Simulation summary

[BEEF-vdW] tetragonal Sr2CaAg2 [P4/mbm, no. 127], neutral Ag interstitial (Ag_{i}), 30-atom cell, from the pure elements (remark: doubtful: it includes the strain energy of another functional's geometry): E_f = 0.4 eV
[r²SCAN+rVV10] β-InSe [P6_3/mmc, no. 194], neutral Li interstitial defect (Li_{i}), 32-atom cell, Se-rich (remark: doubtful: it includes the strain energy of another functional's geometry): E_f = -0.7 eV
[r²SCAN+SOC] Ti6PtSn [Pm-3], neutral Pt vacancy, 32-atom cell, from the pure elements: E_f = 5.7 eV
[DFT (PBEsol)] rhombohedral V2CoNiSi2 [R-3m, no. 166], neutral vanadium-on-Ni antisite defect, 24-atom cell, from the pure elements: E_f = 0.3 eV
[DFT (r2SCAN)] InGaAl2P4 [P-4m2], neutral Al vacancy (site 2 of 3), 32-atom cell, from the pure elements: E_f = 4.3 eV
[DFT (r2SCAN)] triclinic Ca2Zn2Bi3 [P-1, no. 2], neutral Ca-on-Zn antisite defect (Ca_{Zn}) (site 2 of 2), 28-atom cell, from the pure elements: E_f = -0.9 eV
[DFT (r2SCAN)] cubic VAl12 [Im-3, no. 204], neutral Al interstitial (Al_{i}), 52-atom cell, Al-rich (remark: doubtful): E_f = 1.6 eV
[hybrid DFT (HSE06)] orthorhombic SrAl [Cmcm, no. 63], neutral O interstitial defect (O_{i}), 32-atom cell, Al-rich (remark: doubtful: it includes the strain energy of another functional's geometry): E_f = -5.0 eV
[hybrid DFT (HSE06)] cubic Cs2KMoF6 [Fm-3m, no. 225], neutral Cs interstitial (Cs_{i}), 30-atom cell, from the pure elements (remark: doubtful: it includes the strain energy of another functional's geometry): E_f = 5.3 eV
[TM] FeInGaO4 [Imma], neutral Ga vacancy, 28-atom cell, from the pure elements (remark: doubtful: it includes the strain energy of another functional's geometry): E_f = 1.1 eV
[DFT (PBEsol)] rhombohedral Nb4Rh [R-3m, no. 166], neutral missing Nb atom (v_{Nb}) (next to 5 Nb and 3 Rh), 35-atom cell, Nb-rich: E_f = 2.5 eV
[PET-OMat-S (machine-learned potential)] monoclinic TiWAl6 [C2/m, no. 12], neutral N interstitial defect (N_{i}), 24-atom cell, from the pure elements: E_f = -0.1 eV
[MACE-MPA-0 (machine-learned potential)] Sc3Te4 [Cmmm], neutral Te vacancy (4-fold site), 28-atom cell, Sc-rich: E_f = 1.0 eV
[DFT (PBEsol)] monoclinic ZrAl3 [C2/m, no. 12], neutral Zr-on-Al antisite defect (Zr_{Al}) (site 3 of 3), 32-atom cell, Al-rich (remark: doubtful: it relaxed to a cell whose proportions differ from the given one's by over 8%): E_f = 2.7 eV
[DFT (r2SCAN)] monoclinic ordered Ta0.4Nb0.6Ru [P2/m, no. 10], neutral missing Ta atom (v_{Ta}), 30-atom cell, from the pure elements: E_f = 3.4 eV
[rev-vdW-DF2] berndtite (SnS2) [P-3m1, no. 164], neutral Sn interstitial (Sn_{i}), 27-atom cell, S-rich: E_f = 2.7 eV
[BEEF-vdW] tetragonal MgHf3Pd4 [P4/mmm, no. 123], neutral Hf-on-Pd antisite defect (Hf_{Pd}), 32-atom cell, from the pure elements (remark: doubtful: it includes the strain energy of another functional's geometry): E_f = 2.2 eV
[DFT (PBEsol)] tetragonal ScHf2Al9 [P4/mmm, no. 123], neutral Hf-on-Al antisite defect (Hf_{Al}) (site 3 of 4), 24-atom cell, from the pure elements: E_f = 0.6 eV
[r²SCAN+SOC] YbRhIn5 [P4/mmm], neutral Rh vacancy, 28-atom cell, from the pure elements (remark: doubtful: it includes the strain energy of another functional's geometry): E_f = 1.9 eV
[DFT (r2SCAN)] tetragonal W8Mo [I4/mmm, no. 139], neutral missing W atom (v_{W}) (next to 2 Mo and 6 W), 27-atom cell, W-rich (remark: doubtful): E_f = 3.7 eV
[MACE-MPA-0 (machine-learned potential)] Rb2CdZn2O4 [C2/m], neutral H interstitial, 36-atom cell, from the pure elements: E_f = -0.4 eV
[SG4] monoclinic K2Y4Cu4Se9 [C2/m, no. 12], neutral missing K atom (v_{K}), 38-atom cell, from the pure elements (remark: doubtful: it includes the strain energy of another functional's geometry): E_f = 2.7 eV
[hybrid DFT (HSE06)] BaPtPd2Ga4 [R-3m], neutral Pd-on-Ga antisite (4-fold site), 32-atom cell, from the pure elements (remark: doubtful: it includes the strain energy of another functional's geometry): E_f = 0.2 eV
[DFT (r2SCAN)] SrMnTeO6 [P312], neutral O vacancy, 27-atom cell, from the pure elements: E_f = 3.3 eV